At the transition-state theory on ωB97M(2)//PBE0-D3(BJ) level, the gas-phase reaction CoI2 + H2 → CoHI + HI (remark: not checked against measurements; the saddle lies below the separated products; spin-orbit coupling is treated only roughly; oxidative addition wasn't searched) shows a lg(k′/s⁻¹) at 200 °C and 100 Pa coreactant partial pressure, pseudo-first-order of -10.6, a lg(k′/s⁻¹) at 300 °C and 100 Pa coreactant partial pressure, pseudo-first-order of -7.3 and a lg(k′/s⁻¹) at 400 °C and 100 Pa coreactant partial pressure, pseudo-first-order of -5.3.